First-principles data

Calculations on YbMn2AsN in #63 with DFT-r2SCAN yield a density of 8.07 g/cm³, an energy above competing phases of 7 meV/atom, a cohesive energy of 4.15 eV/atom and a states at Fermi level of 0.22 per eV per atom.

Calculations on AgScZrTiTe6 in #149 with DFT-r2SCAN yield a volume of 29.2 Å³/atom.

Calculations on CaRe8Ru47 in #187 with DFT-r2SCAN yield a surface energy of the lowest termination of the easiest face of 1.09 J/m² and a work function of the lowest termination of the easiest face of 1.96 eV.

Calculations on MgZn5Ti12O30 in #1 with DFT-r2SCAN yield a shear modulus of 68 GPa and a Young's modulus of 180 GPa.

Calculations on SrAu2Zn9 in #141 with DFT-r2SCAN yield a bulk modulus of 90 GPa.

With r2SCAN+rVV10, we obtain for Sc2NCl2 in #166 an energy of formation of -2.34 eV/atom.

Calculations on Ga2AsTe in #164 with DFT-HSE06 yield a theoretical least direct gap of 1.38 eV and a theoretical band gap with spin-orbit coupling of 0.85 eV.

Calculations on V_N^0 in Li18CaMg2Hf6Zr6N24 in #12 (under nitrogen-rich conditions) with DFT-r2SCAN yield a defect formation energy of 3.21 eV.

Calculations on V3(PO4)2 in #36 with r2SCAN+U yield a largest atomic moment of 2.24 μB, a magnetisation of 0.00 T and a lead of parallel spins over the best other order of -41 meV per magnetic atom.

With DFT-HSE06, we obtain for Ca3MoO6 in #148 a theoretical band gap of 4.02 eV.

Calculations on Mg4CdO5 in C2/m with DFT-r2SCAN yield a net moment of 0.00 μB/atom.

With DFT-r2SCAN, we obtain for Th3Pt5 in #189 a net moment of 0.00 μB/atom.